1. Ge2SeTe in No. 26, isolated sheet, number of layers: 2: HSE06 (remark: doubtful: the cells may differ in a second way, such as a distortion that only some of them made, so their differences needn't come from the stated change) calculated band-gap energy 0.90 eV
2. RbBiF6 in R-3, (11-20) surface, 15.7 Å film: HISS calculated band-gap energy 6.25 eV